With DFT (PBEsol), we obtain for Cd3BeS3Se (P4/mmm) a density of states within about 0.2 eV of the Fermi level of 0.136 states/eV per atom, a shear modulus (Hill average) of 40.72 GPa, a Young's modulus (Hill average) of 105.5 GPa, an elastic constant C11 of 142.2 GPa, an elastic constant C12 of 54.90 GPa and an elastic constant C13 of 56.42 GPa.